Simulation summary

TaV2W2Mo (Amm2), on the lattice of TaNb2W2Mo
functional: r²SCAN
electrical resistivity at 300 K: 21 μΩ cm